DFT results

We ran MVS on K2AlInO4 in P2/m (remark: doubtful) and found that its hole effective mass (harmonic mean over directions) is 1.548 m₀. When the rubidium silver thallium iodide Rb$_{2}$AgTlI$_{4}$ in P2/m is calculated with DFT (PBEsol) (remark: doubtful), the hole effective mass (harmonic mean over directions) is 1.681 m₀.